Simulation summary

Ti₂MnFePt₄ in Cmmm by HISS -> calculated band gap 0.00 eV
VC (vanadium carbide) in Cmcm by HSE06 (remark: doubtful: it relaxed to a cell whose proportions differ from the given one's by over 8%) -> lowest optical phonon at the zone centre (negative if imaginary) -318.9 cm⁻¹
Sr3PtO4 in I4/mmm by r2SCAN -> lowest optical phonon at the zone centre (negative if imaginary) 11.50 cm⁻¹
MgInAlTe₄ in I4̄, uniaxially strained by +2% along [100] by PET-OMat-S (machine-learned potential) -> volume 35.2 Å³/atom